Calculated properties

Mn-Co compound Mn₅Co₂ in R-3m
functional: r²SCAN
mean Bader charge on manganese atoms: 0.22 e
mean Bader charge on cobalt atoms: -0.55 e

Pd-Au-In compound Pd₂Au₃In₂ in C2/m
functional: r²SCAN
plasma frequency ωp: 7.03 eV
rms Fermi velocity ⟨v_F²⟩^(1/2): 10.7 ×10⁵ m/s
ρ0 × λ: 10.9 ×10⁻¹⁶ Ω m²
minimum plasma frequency: 6.37 eV
largest principal plasma frequency: 7.94 eV
ρλ along the most favorable axis: 8.70 ×10⁻¹⁶ Ω m²

Ba-Cu-Au-Sn compound BaCuAuSn₂ in I-4m2
functional: r²SCAN
Cu quadrupolar coupling magnitude: 5.42 MHz
max. NQR freq. (Cu): 2.71 MHz
electric field gradient Vzz at Sn: 11.3 ×10²¹ V/m²
η of the EFG at Sn: 0.42

NbWNi6 in Pmm2
functional: r²SCAN
D(EF) with spin-orbit interaction: 0.56 per eV per atom
E_coh (SOC): 5.34 eV atom⁻¹

Sr-Cu-In compound SrCuIn₆ in P4/mmm
functional: r²SCAN
E_form: -0.26 eV atom⁻¹

NdPdScTe3 in P21/m
functional: r2SCAN+rVV10
maximum ρλ over the transport axes: 690 ×10⁻¹⁶ Ω m²

C₆H₁₀Cl₄CuN₈ in P2₁/c
functional: r2SCAN+rVV10
average Bader volume of Cu: 10.8 Å^3
average Bader volume of C: 7.9 Å^3
average Bader volume of N: 12.0 Å^3
average Bader volume of H: 5.3 Å^3
average Bader volume of Cl: 28.2 Å^3

InAlSe2 in Cm
functional: r2SCAN+rVV10
effective mass of holes at 5° to the bc-plane normal: 0.41 m_0
hole eff. mass (b direction): 0.58 m_0
hole band mass in a direction inclined at 5° to [001]: 0.79 m_0